DFT results

Task: estimate the harmonic transition-state theory on optB88-vdW//rev-vdW-DF2 result for the reaction CCCH2O* → CH2CC* + O* on Cu(111) (remark: the same calculation in rev-vdW-DF2 missed its lab check on barriers).
Answer: log10 of the forward rate constant in s⁻¹ (200 °C) 5.8, log10 of the forward rate constant in s⁻¹ (300 °C) 7.1, log10 of the forward rate constant in s⁻¹ (400 °C) 8.1 and log10 of the backward rate constant in s⁻¹ (300 °C, per site at unit coverages) 8.7

Q: What does GGA-PBEsol give for the band of the Si-P stretch of PH2 bonded to Si (mixed with the motion of the slab's own bonds; one mode per cell) at the reacting site after the step PH3(g) → PH2* + H* (at the two atoms of one dimer (bare Si and bare Ge)) on silicon (001) (clean, 2x1 reconstruction) (2.4 nm² supercell) (remark: the product may have lower forms)?
A: The mean length of the stretching bonds is 2.272 Å.

Q: What does scalar-relativistic r²SCAN give for a single gas-phase pair of neutral Ag and Os atoms (lowest electronic state found, interaction energy divided by the bare nuclear Coulomb repulsion) (remark: not checked against measurements; lacks spin-orbit coupling, which matters here)?
A: The screening function (1.1 Å apart) is 0.00346, the screening function (1.2 Å apart) is 0.00239, the screening function (1.3 Å apart) is 0.00166, the screening function (1.4 Å apart) is 0.00114, the screening function (1.5 Å apart) is 0.000784 and the screening function (1.6 Å apart) is 0.000536.

Q: What does B2GP-PLYP-D3(BJ)//ωB97X-D3(BJ) give for the gas-phase dissociative electron attachment e⁻ + CH3CHF → CHF + CH3⁻ (parent molecule: 1-fluoroethyl radical) (remark: not checked against measurements)?
A: The thermochemical threshold energy at 0 K is 3.88 eV.

Q: What does DD-r²SCAN give for sulfur at the nitrogen position (S(N)) in wurtzite AlN (P6₃mc, #186) (most favourable atomic arrangement for each defect charge) (remark: not checked against measurements)?
A: The relaxation volume (charge +1, Fermi level at the valence band top) is 12.1 Å³, the relaxation volume (charge +1, Fermi level at the conduction band bottom) is 19.2 Å³, the slope of the formation energy with tensile biaxial strain in the (001) plane (charge +1, Fermi level at the valence band top) is -151 meV/% and the slope of the formation energy with tensile strain under uniaxial stress along [100] (charge +1, Fermi level at the valence band top) is -54 meV/%.

Q: What does LAK on r²SCAN geometries give for an O atom (bonded to 2 In and 1 Zn; to 3 In and 1 Zn without the defect; 3.04 Å from the defect) at an O vacancy holding one H (charge +1; as H on metal; the missing O was bonded to 1 In and 2 Zn; nearest metals Zn at 2.0 Å, Zn at 2.2 Å, In at 2.5 Å, Zn at 3.0 Å and In at 3.1 Å) in amorphous multicomponent oxide with In, Ga and Zn cations in a mole ratio of 2:1:3 (remark: such values missed their lab check; a learned potential made the glass)?
A: The quadrupole coupling C_Q of ¹⁷O is 5.12 MHz.

Task: estimate the GGA-PBEsol result for antipolar orthorhombic (Pbca) ZrO₂ doped with 9.38 cat.% Cd, charge-compensated by oxygen vacancies on 4.69% of the O sites (zero stress, one Zr₂₉Cd₃O₆₁ special quasirandom structure (SQS)) (remark: not checked against measurements).
Answer: shortest edge of the pseudocubic cell 5.052 Å, middle edge of the pseudocubic cell 5.121 Å and longest edge of the pseudocubic cell 5.205 Å

Q: What does r²SCAN+rVV10 give for the band of the rock of CH3 bonded to N (mixed with the bend of OH bonded to Si; symmetric N-C stretch of CH3 bonded to N; the 6th highest in wavenumber of 6 such; one mode per cell) at the reacting site after the step O-H* + SiMe2(NMe2)2 → O-SiMe(NMe2)2* + CH4 on amorphous SiO2 with 4.1 OH per nm² (1.5 nm² cell) (remark: one small patch, and a learned potential made the glass; the product may have lower forms)?
A: The share of the named motion in the band is 20 %.

Task: estimate the r²SCAN with semicore states result for a Zn atom (bonded to 5 O at 2.05 to 2.10 Å) in amorphous multicomponent oxide with In, Ga and Zn cations in a mole ratio of 1:1:2 (melt-quench model no. 6, without defects) (remark: such values missed their lab check; a learned potential made the glass).
Answer: quadrupole coupling C_Q of ⁶⁷Zn 19.7 MHz

Task: estimate the r²SCAN+rVV10 on rescaled rev-vdW-DF2 geometries result for Ta in place of one Ir atom 4.4 Å below the Al/Ir-terminated IrAl(110) surface (remark: the same calculation in rev-vdW-DF2 missed its lab check on pure metals).
Answer: substitution energy (Ta taken from solid Ta, Ir returned to solid Ir) 3.25 eV

Task: estimate the ωB97M-V//ωB97X-D3(BJ) result for the gas-phase dissociation Si(iBu)Cl2⁺ → Si(iBu)Cl + Cl⁺ (remark: not checked against measurements).
Answer: dissociation energy at 0 K 9.48 eV

Task: estimate the r²SCAN on HSE06 geometries result for magnesium at the titanium position (Mg(Ti)) in anatase (TiO₂) (charge -1, spin 1/2, about C2v symmetry, nucleus: Ti with 6 O at 1.84 to 2.07 Å, 2.07 Å from the atom with the most spin, mean of 2 alike) (remark: this charge is never the stable one; in a test radical the isotropic part was over 25% off the all-electron value).
Answer: isotropic ⁴⁷Ti hyperfine coupling a 4.97 MHz and axial ⁴⁷Ti hyperfine coupling b (A∥ = a + 2b) -0.23 MHz

Q: What does ωB97M-V/SMD//B3LYP-D4 give for the third transition state for cleavage of the Si–O bond in the SiO₂ cluster model Si(OH)F₂-OSiH₃ by H₂F₃⁻ in aqueous solution (3 further explicit waters, etchant at 1 mol/L, associative path; at this point: Si-F forms and H transfer)?
A: The Si-O Wiberg bond order (bond to the leaving group) is 0.67, the intrinsic atomic orbital charge on the central Si is 2.01 e, the intrinsic atomic orbital charge on the leaving O is -1.03 e and the Si-F Wiberg bond order (forming bond) is 0.06.

Task: estimate the ωB97M-V/SMD//B3LYP-D4 result for the intermediate in the aqueous cleavage of the Si-O bond of Si(OSi(OH)3)2F-OSi(OH)3 (a cluster model of SiO2) by OH⁻ (3 further explicit waters, etchant at 1 mol/L, associative path; at this point: adduct).
Answer: Si-O Wiberg bond order (bond to the leaving group) 0.55, intrinsic atomic orbital charge on the central Si 1.92 e and intrinsic atomic orbital charge on the leaving O -1.03 e

Q: What does ωB97M-V//ωB97X-D3(BJ) give for the formation of SiHCl₂SiHI₂ from SiH₂I₂ and SiCl₂ via gas-phase insertion (remark: this method missed its lab check on activation energies)?
A: The activation enthalpy at 298 K (from separated reactants, singlet path) is 72.9 kJ/mol.

Task: estimate the HSE06-D3(BJ)//r²SCAN+rVV10 result for the reaction C3H9OSi* + H2O → C3H10OSi + OH* at a full inhibitor layer of (dimethylamino)trimethylsilane (bound by SiMe3(NMe2) + H* → SiC3H9* + C2H7N; 3.0 per nm²) on hydroxylated monoclinic ZrO₂(-111) facet bearing 4.5 bridging OH groups per square nanometer (1.33 nm² surface unit cell) (remark: r2SCAN+rVV10 missed its lab check on layers' densities and losses; a higher saddle may lie on the way).
Answer: activation barrier (from the adsorbed state) 0.93 eV and transition-state energy (relative to the separated reactants) 0.19 eV

Q: What does transition-state theory on rev-vdW-DF2//r²SCAN+rVV10 (no better than guessing on published processes) give for the initial uptake of bis(cyclopentadienyl)dihydridomolybdenum with no inhibitor on amorphous Si3N4 with 4.3 NH2 and 4.3 NH per nm² versus amorphous SiO2 with 4.1 OH per nm² (precursor at 10 Pa) (remark: this method missed its lab check on sticking probabilities; first steps on ideal surfaces, not a film's selectivity; one patch of a glass that a learned potential made; the slab has a lower form; this approach missed its lab check on selectivity; uptake on SiO2 may be too high)?
A: The log10 of the uptake rate on Si3N4 over that on SiO2 (350 °C) is -9.8.

Q: What does PBE0-D3(BJ)//ωB97X-D3(BJ) give for electron-impact cracking of GeHF gas to GeF⁺ + H + 2e⁻ (remark: not checked against measurements)?
A: The thermochemical threshold energy at 0 K is 10.28 eV.

Q: What does rev-vdW-DF2//r²SCAN+rVV10 give for Mo(CO)6 adsorbed on a full inhibitor layer of 1,2,4-triazole (bound by triazole → C2H3N3*; 2.7 per nm²), less one molecule per cell, on bare W(110) (1.48 nm² cell) (remark: not checked against measurements)?
A: The molecular adsorption energy (negative if bound) is -4.53 eV.

Task: estimate the RPBE//rev-vdW-DF2 result for surface decomposition of WOF₃* to WF₃* + O* on the Si termination of tetragonal-phase WSi₂(112) (remark: a much lower path may exist).
Answer: activation barrier from the adsorbed reactant 1.46 eV

Q: What does r²SCAN give for an In atom (bonded to 5 O; 3.57 Å from the defect) at interstitial H (charge +1; as a hydroxyl; nearest metals Zn at 2.4 Å, Zn at 2.5 Å, Zn at 2.7 Å, In at 3.1 Å and Ga at 3.4 Å) in amorphous InGaZnO₄ with a low mass density of 5.53 g cm⁻³ (remark: such values missed their lab check, which had only other elements; a learned potential made the glass; includes a lasting rearrangement of the glass)?
A: The quadrupole coupling C_Q of ¹¹⁵In is 192 MHz and the field-gradient asymmetry η is 0.30.

Q: What does ωB97X-D3(BJ) give for gaseous Al(NH2)2⁺ (singlet, cation of: diamidoaluminium)?
A: The zero-point energy is 1.392 eV, the lowest harmonic wavenumber is 170 cm-1 and the highest harmonic wavenumber is 3662 cm-1.

Task: estimate the RPBE on r²SCAN+rVV10 geometries result for one Mo atom on suspended single-layer 1H-WS₂ with one O substituting for S on the upper side (remark: not checked against measurements; from below, a trap on the path costs more to leave; assumes that the spin changes freely).
Answer: barrier to pass through the sheet from where it lands (from above) 3.39 eV and barrier to pass through the sheet from where it lands (from below) 3.32 eV

Task: estimate the PBE0-D3(BJ) on r²SCAN+rVV10 geometries result for one CO2 molecule in a-SiCN:H (39 at.% H, Si₃₆N₂₂C₂₈H₅₄) (at the bottleneck of one simulation cell, centered 2.18 Å from the nearest atom of the unperturbed glass, shortest guest–host contact O···H 2.37 Å) (remark: not checked against measurements; the glass is a bond-switching model; for the intact gas, which may also react with the glass; the top is approximate, as no saddle converged).
Answer: barrier to permeation (highest point of the easiest path through the glass, relative to the free gas) -0.06 eV and barrier to diffusion (highest point of the easiest path through the glass, relative to the lowest site) 0.35 eV

Task: estimate the r²SCAN with a full core hole result for the O atom (of those within 4 Å) whose 1s level changes most at an O vacancy (charge +2) in amorphous multicomponent oxide with In, Ga and Zn cations in a mole ratio of 4:1:1 (remark: such values missed their lab check; a learned potential made the glass; some sites include a lasting rearrangement of the glass).
Answer: shift of the onset of the O K-edge absorption (relative to the same atom without the defect, mean over the 3 sites where it's bonded to 2 In and 1 Ga) -0.33 eV, shift of the onset of the O K-edge absorption (relative to the same atom without the defect, mean over the 3 sites where it's bonded to 2 In, 1 Ga and 1 Zn) -0.36 eV, shift of the onset of the O K-edge absorption (relative to the same atom without the defect, mean over the 3 sites where it's bonded to 3 In) -0.17 eV, shift of the centroid of the O K-edge absorption (relative to the same atom without the defect, mean over 16 sites) -0.07 eV, shift of the centroid of the O K-edge absorption (relative to the same atom without the defect, lowest of 16 sites) -0.41 eV and shift of the centroid of the O K-edge absorption (relative to the same atom without the defect, highest of 16 sites) 0.75 eV

Task: estimate the r²SCAN on r²SCAN+rVV10 geometries result for 2H-MoSe2 (P63/mmc) with P on 1.56% of the Se sites (5.0×10²⁰ cm⁻³) (bulk layered crystal, periodic array of neutral dopants, at the undoped r2SCAN+rVV10 lattice, no spin-orbit coupling) (remark: not checked against measurements).
Answer: shift on doping of the lowest level into which the valence band edge splits -0.505 eV, spectral weight of the lowest level into which the valence band edge splits 9 %, shift on doping of the second-lowest level into which the valence band edge splits 0.088 eV and spectral weight of the second-lowest level into which the valence band edge splits 91 %

Q: What does r²SCAN give for Fe on Al's site in zinc-blende AlAs (F-43m) (neutral, 5 unpaired electrons)?
A: The on-site force constant of Fe (in any direction) is 8.9 eV/Å².

Task: estimate the r²SCAN+rVV10//rev-vdW-DF2 result for conversion of the ring species cyclo[CH₂CH₂CH₂CH₂CH]* to cyclo[CH₂CH₂CH₂CHCH]* with release of H* onto Co(0001) (remark: not checked against measurements).
Answer: reaction energy (each species adsorbed separately) -0.38 eV

Q: What does GGA-PBEsol give for wurtzite AlN with Cr on 33.3% of the cation sites (stress-free, one quasi-random Al32Cr16N48 cell, uniform polarization reversal through the layered hexagonal structure) (remark: not checked against measurements; a structure has almost no gap, so the k-mesh may be too coarse; an electronic state is unsure)?
A: The switching barrier is 50.7 meV per formula unit and the energy of the reversed state relative to the start, with the dopants left in place is 4.7 meV per formula unit.

Task: estimate the HSE06 on r²SCAN geometries result for a Zn atom (bonded to 4 O; 3.94 Å from the defect) at interstitial H (charge +1; as a hydroxyl; nearest metals Zn at 2.5 Å, Zn at 2.6 Å, Zn at 2.6 Å, Zn at 2.7 Å and Zn at 2.7 Å) in amorphous In-Zn oxide (In:Zn = 1:1) (remark: such values missed their lab check; a learned potential made the glass; the structure isn't a minimum in HSE06; includes a lasting rearrangement of the glass).
Answer: quadrupole coupling C_Q of ⁶⁷Zn 14.3 MHz

Q: What does HSE give for the tungsten interstitial (Wᵢ) in alpha-GaN (most favourable atomic arrangement for each defect charge) (remark: not checked against measurements)?
A: The transition level above valence band (+4/+3) is 1.03 eV, the pressure coefficient of the transition level's height above the valence band (+4/+3) is -9 meV/GPa and the pressure coefficient of the transition level's depth below the conduction band (+4/+3) is 47 meV/GPa.

Q: What does rev-vdW-DF2 give for the bond scission of adsorbed Al(CH₃)₂ that gives Al(CH₃)* and CH₃* on the Al-terminated (100) surface of RuAl (remark: this method puts whole depositions too far uphill)?
A: The reaction energy (each species adsorbed separately) is 0.34 eV.